crystal; space group; functional; result
GaAu6Ag3; No. 11; DFT-r2SCAN; worst-axis resistivity scaling figure of merit ρ0 × λ 14.9 ×10⁻¹⁶ Ω m²
WVC; No. 156; DFT-r2SCAN; "λ at the reflectance dip 530 nm; reflectance R(λ_dip) 48 %"